{"compound": "clean Cu(111)", "system": "ordered monolayer of the phosphonic acid C8H19O3P (R-PO(OH)2 → RPO3H* + ½ H2, R = octyl), Γ = 3.64 molecules nm⁻², 1/cell", "method": "r2SCAN+rVV10 on rev-vdW-DF2 geometries", "remark": "this kind of calculation missed its lab check; such changes were mostly too negative", "work-function modification Δϕ due to the coating [eV]": -1.02}
{"compound": "α-Al₂O₃ (surface orientation (0001), no adsorbates)", "system": "ordered monolayer of the thiol C6HF5S (R-SH → RS* + H*, R = pentafluorophenyl, H* on a surface anion), Γ = 2.04 molecules nm⁻², 2/cell", "method": "optB88-vdW on rev-vdW-DF2 geometries", "remark": "this kind of calculation missed its lab check; such changes were mostly too negative; a surface atom has sunk, which raises the work function, and another form may be as low", "work function change upon coating (vacuum level shift, no band bending) [eV]": 1.01}